Simulation summary

(101) orthorhombic PdS₂ surface (Pnnm, orthorhombic) | r²SCAN | E_surf: 0.24 J m-2
(211) cubic YPd₃Se₄ surface (Pm3̄n, cubic) | r2SCAN+rVV10 | E_surf: 0.84 J m-2
(0001) hexagonal YbCuBi surface (P6₃mc, hexagonal) | r2SCAN+rVV10 | E_surf: 1.28 J m-2
(101̄) monoclinic Nd₂MgTiO₆ surface (P2₁/m, monoclinic) | r²SCAN | E_surf: 1.41 J m-2
Rb2SnO2 (P21/c), (100) surface | r2SCAN+rVV10 | E_surf: 0.31 J m-2
(101̄3) trigonal LiY₂CI₂ surface (P3̄m1, trigonal) | r²SCAN | E_surf: 0.53 J m-2
(0001) rhombohedral TlCd₂Cl₇ surface (R3̄m, rhombohedral) | r2SCAN+rVV10 | E_surf: 0.14 J m-2
CdSb2O6 (P-31c), (10-11) surface | r2SCAN+rVV10 (remark: perhaps lowered by a distortion) | E_surf: 1.43 J m-2
(331) half-Heusler TiCoSb surface, no spin | r2SCAN+rVV10 (remark: may be polar) | E_surf: 2.33 J m-2
(202̄1) WC-type ZrS surface (P6̄m2, hexagonal) | r²SCAN | E_surf: 1.74 J m-2
(101) alpha-Ta₅Si₃ surface | r²SCAN | E_surf: 2.34 J m-2
NaHf4P5 (I4/m), (310) surface | r²SCAN | E_surf: 0.78 J m-2